{"formula": "reaction Mo(N(CH3)2)4* → Mo(CH3NCH2)(N(CH3)2)3* + H* on Mo(110) precovered with 3.4 N(CH3)2 per nm²", "case": "A = 1.75 nm²", "xc": "rev-vdW-DF2", "remark": "the barrier may be too low, as DFT didn't follow the whole path", "d(C–H) at the transition state for the bond being cleaved [Å]": 1.48, "imaginary frequency of the transition state (magnitude, rigid slab) [cm-1]": 864, "net QTAIM charge on the adsorbate in the transition state [e]": -1.15, "ZPE(TS) − ZPE(reactant state) [eV]": -0.14}
{"formula": "clean TiN(100) surface", "case": "ordered monolayer of the thiol C12H10S (R-SH → RS* + ½ H2, R = biphenyl-4-yl), packing density 4.48 molecules/nm², 2 per supercell", "xc": "optB88-vdW on rev-vdW-DF2 geometries", "remark": "not checked against measurements; noisy by about 0.05 eV", "work function of the surface without the monolayer [eV]": 3.18}